DFT results

WIr2Co (Amm2) by r²SCAN -> net magnetic moment μ 0.31 μB per atom
U2Mn (P6/mmm) by GGA-PBEsol -> net magnetic moment μ 0.40 μB per atom
CuFeC₅N₆O (I4mm) by WC -> net magnetic moment μ 0.07 μB per atom
Gd₂B₃C₂ (Cmmm), -0.75% uniaxial strain along [001] by HSE -> net magnetic moment μ 2.06 μB per atom